Calculated properties

| Formula | Case | Theory | Remark | Result |
|---|---|---|---|---|
| decomposition of adsorbed SiI<sub>2</sub> to adsorbed SiI and adsorbed I on silicon-terminated NbSi<sub>2</sub>(10-12) with 15.6 preadsorbed silicon atoms per square nanometer | 1.53 nm² of surface per periodic cell | harmonic transition-state theory on optB88-vdW//rev-vdW-DF2 | the same calculation in rev-vdW-DF2 missed its lab check on clean surfaces' barriers; the layer has a lower arrangement that the search missed; the surface itself rearranges; the layer is metastable | log10 of the reaction probability per collision from the gas (300 °C) 0.0 |
| reaction HI* → H* + I* on Ru(0001) precovered with 2.5 acac per nm² | 1.59 nm² cell, acac: acetylacetonate | harmonic transition-state theory on rev-vdW-DF2 | this method missed its lab check on clean surfaces' barriers; the layer rearranges into a higher form than its reference, and a lower one may exist; a lower path, on which other bonds change too, may exist; any barrier to entering the layer is left out; the saddle is mainly another motion than the bond's breaking | log10 of the reaction probability per collision from the gas (300 °C, if the layer doesn't block it) -2.1 |
| Co(CH<sub>2</sub>CHCH<sub>2</sub>)(CO)<sub>3</sub>(ads) → Co(CH<sub>2</sub>CHCH)(CO)<sub>3</sub>(ads) + H(ads) on Si-terminated CoSi<sub>2</sub>(111), CH<sub>3</sub>-precovered at 5.4 nm⁻² | 1.49 nm² of surface per periodic cell | harmonic transition-state theory on r2SCAN+rVV10//rev-vdW-DF2 | the same calculation in rev-vdW-DF2 missed its lab check on clean surfaces' barriers; the surface itself rearranges; any barrier to entering the layer is left out; may be too fast, as any rise to the separated fragments isn't counted | log10 of the reaction probability per collision from the gas (300 °C, if the layer doesn't block it) -1.8 |
| the reaction Al(C2H5)3* → Al(C2H5)2* + C2H5* on Al/Sc-terminated Al3Sc(111) precovered with 3.4 N(CH3)2 per nm² | 1.16 nm² cell | harmonic transition-state theory on RPBE//rev-vdW-DF2 | the layer rearranges into a higher form than its reference, and a lower one may exist; any barrier to entering the layer is left out; may be too fast, as any rise to the separated fragments isn't counted | log10 of the reaction probability per collision from the gas (300 °C, if the layer doesn't block it) -32.8 |